{"compound": "all-amorphous SiO2-on-InGaZnO4 stack", "system": "interstitial H (charge +1; at the interface; nearest its centre are H at 0.0 Å, O at 1.0 Å and O at 1.5 Å) in a stack", "method": "PBEsol on HSE06 geometries", "remark": "atoms' shifts narrowly missed their lab check; one small model of the interface; includes a wider rearrangement of the stack", "defect-induced initial-state In 3d CLS of a single atom at 2.8 Å from the centre of the defect [eV]": 0.61, "defect-induced initial-state Ga 2p CLS of a single atom at 2.8 Å from the centre of the defect [eV]": 0.10, "initial-state O 1s core-electron binding energy shift (ΔCEBE) induced by the defect on one atom lying 3.2 Å from its centre, the lower in value of 2 classes at that radius [eV]": -0.09, "initial-state ΔBE(O 1s) due to the defect (single atom, higher ΔBE of 2 site types 3.2 Å from defect center) [eV]": 0.19, "initial-state O 1s core-electron binding energy shift (ΔCEBE) induced by the defect on one atom lying 3.3 Å from its centre, the lower in value of 2 classes at that radius [eV]": 0.17, "initial-state ΔBE(O 1s) due to the defect (single atom, higher ΔBE of 2 site types 3.3 Å from defect center) [eV]": 0.23}
{"compound": "reactant complex of the gas-phase protolysis WH2Cp2 + CH3OH → WH(CH3O)Cp2 + H2", "system": "singlet state", "method": "PW6B95-D3(BJ)//ωB97X-D3(BJ)", "remark": "not checked against measurements", "H − H(separated reactants) at 298 K [kJ mol⁻¹]": -27.7}
{"compound": "single Ru atom adsorbed on a suspended 2H-WSe2 monolayer", "method": "r²SCAN+rVV10", "stable charge state at midgap Fermi level [e]": 0.00}
{"compound": "NH3 adsorption complex on OH-covered amorphous HfO2, with 6.7 OH groups/nm²", "system": "associative (non-dissociative) adsorption at 0.84 nm⁻²", "method": "RPA@PBEsol//r²SCAN+rVV10", "remark": "not checked against measurements; one small patch, and a learned potential made the glass", "ΔE_ads (negative means binding) [eV]": -0.94}
{"compound": "alpha-germanium", "system": "complex of substitutional C and substitutional Al, at the measured lattice, charge -1, atom: Ge with 3 Ge at 2.44 to 2.47 Å and 1 Al at 2.50 Å, 2.5 Å from the defect", "method": "DFT (r2SCAN)", "QTAIM atomic charge of Ge in the ground state [e]": -0.44, "shift in the QTAIM atomic charge of Ge from its value in the defect-free crystal [e]": -0.44}
{"compound": "Mo(CH2CHCH2)Cp adsorbed on Mo(110)", "method": "rev-vdW-DF2", "adsorbate net charge from Bader charge analysis [e]": -1.06, "work function change upon adsorption at one adsorbate per 1.12 nm² [eV]": -1.07, "highest harmonic wavenumber of the adsorbate [cm^-1]": 3141}
{"compound": "LaF3(0001)", "system": "reaction LaI2* + F* + HI(g) → LaI3* + HF(g) at a top La atom (originally bonded to 9 F), 1.33 nm² cell", "method": "rev-vdW-DF2//r²SCAN+rVV10", "remark": "not checked against measurements", "reaction energy of the ligand uptake step [eV]": 0.02}
{"compound": "otherwise unpassivated Si(001)-(2×1)", "system": "reaction SiH2Cl* → SiH2* + Cl* (decomposition of an adsorbed fragment; the group's Cl moves to a surface Si atom that is three or more bonds from its site, and its Si atom bonds to a surface Si atom that is two bonds from its site) at the two atoms of one dimer (Si-SiH2Cl and Si-Cl), surface cell area 2.36 nm²", "method": "HSE06-D3(BJ)//r²SCAN+rVV10", "remark": "not checked against measurements", "reaction energy to the product at the most stable site found [eV]": -0.80}
{"compound": "adsorbate-free Rh (111) facet", "system": "C atom (bonded to H and 2 C, and to Rh of the surface; one of 4 alike) of intact adsorbed benzotriazole, adsorption density 1.01 nm⁻²", "method": "r²SCAN ΔSCF on r²SCAN+rVV10 geometries", "remark": "not checked against measurements", "core-level C 1s binding-energy shift (relative to C bonded to H and 2 C in gaseous benzotriazole, 1.38 and 1.39 Å from its heavy neighbours, after adding the adsorbate-free surface's work function) [eV]": -1.30, "initial-state part of the C 1s shift (relative to C bonded to H and 2 C in gaseous benzotriazole, 1.38 and 1.39 Å from its heavy neighbours, after adding the adsorbate-free surface's work function) [eV]": 1.42, "final-state (screening) part of the C 1s shift (relative to C bonded to H and 2 C in gaseous benzotriazole, 1.38 and 1.39 Å from its heavy neighbours, after adding the adsorbate-free surface's work function) [eV]": -2.72}
{"compound": "product complex of the gas-phase protolysis CoCp(CO)2 + HI → CoI(CO)2 + CpH", "system": "singlet state", "method": "ωB97X-D3(BJ)", "interatomic distance R(Co-C) for the bond cleaved during the reaction [angstrom]": 2.01, "Mayer bond index of the Co-C bond that the reaction cleaves": 2.49, "interatomic distance R(H-I) for the bond cleaved during the reaction [angstrom]": 2.87, "Mayer bond index of the H-I bond that the reaction cleaves": 0.00, "r_Co–I (bond formed during the reaction) [angstrom]": 2.56, "cobalt-iodine bond order from Mayer analysis for the bond that the reaction forms": 0.83}
{"compound": "HCl-treated ZnO(10-10) (wurtzite, bare before treatment, 1.5 molecules adsorbed per nm²)", "system": "surface unit cell of 1.34 nm²", "method": "r²SCAN+rVV10", "vacuum-referenced valence-band maximum (VBM) of the slab [eV]": -6.76, "CBM of the slab vs. vacuum [eV]": -5.45}
{"compound": "LiF(s)", "space_group": "Fm-3m", "system": "etch reaction LiF(s) + CH3CN(g) → LiF(CH3CN)(g)", "method": "ωB97M-V//r²SCAN+rVV10", "remark": "only r2SCAN+rVV10 has a lab check's verdict", "overall ΔE per removed atom [eV]": 2.10}
{"compound": "orthorhombic Hf0.5Zr0.5O2(100)/amorphous SiO2 stack", "system": "Hf atom (bonded to 7 O at 1.94 to 2.31 Å; 3.8 Å from the defect's centre; 1.4 Å into the orthorhombic Hf0.5Zr0.5O2 from the interface) at interstitial H (charge +1; 1.4 Å into the amorphous SiO2 from the interface) in a stack", "method": "HSE06 ΔSCF", "remark": "atoms' shifts narrowly missed their lab check; one small model of the interface; the alloy is an ordered stand-in; the frozen core made Hf's shifts 21% too large in test molecules", "core-level Hf 4f binding-energy shift (relative to the mean line inside the orthorhombic Hf0.5Zr0.5O2 without the defect) [eV]": 0.16}
{"compound": "zincblende gallium phosphide", "space_group": "F-43m", "system": "O on the P site, spin magnetic moments of 1 and 0 μB in charge states 0 and -1, respectively", "method": "DFT (r2SCAN)", "remark": "one vibration describes it poorly; such values missed their lab check", "Huang–Rhys factor on the q = 0 potential energy surface, starting from the q = -1 structure": 67, "energy of the effective phonon mode at charge 0, 1D configuration coordinate for the 0/-1 transition [meV]": 14, "Huang–Rhys factor on the q = -1 potential energy surface, starting from the q = 0 structure": 23, "energy of the effective phonon mode at charge -1, 1D configuration coordinate for the 0/-1 transition [meV]": 17, "luminescence band width at 0 K for capture of a hole by the defect with charge -1 [eV]": 0.18}
{"compound": "a-InGaZnO4 model prepared by cooling at 270 K/ps", "system": "O atom (of a hydroxyl; neighbours Zn at 2.04 Å (which has 4 O), Zn at 2.08 Å (4 O), Ga at 2.17 Å (3 O); H at 0.979 Å; 0.98 Å from the defect) at interstitial H (charge -1; as a hydroxyl; nearest metals Zn at 2.4 Å, Zn at 2.5 Å, Ga at 2.5 Å, Zn at 2.9 Å and Zn at 3.1 Å)", "method": "HSE06 ΔSCF on r²SCAN geometries", "remark": "a learned potential made the glass; metals trap two of the electrons, and in HSE06 such forms are almost never as stable as charge +1; without the cell's charged background, about 0.2 eV higher per unit of positive charge", "O 1s XPS binding energy shift vs. the mean over O atoms in the defect-free film [eV]": 1.56}
{"compound": "[VO2(H2O)4]⁺(aq) + H3PO4(aq) ⇌ [VO2(H3PO4)(H2O)3]⁺(aq) + H2O", "system": "ligand, in any protonation state: phosphate", "method": "ωB97M-V/C-PCM//B3LYP-D4 with no outer waters", "remark": "not checked against measurements, and ωB97M-V/SMD's mean absolute error on binding constants is 8.1 log units", "log10(Keq) at T = 25 °C": 1.5}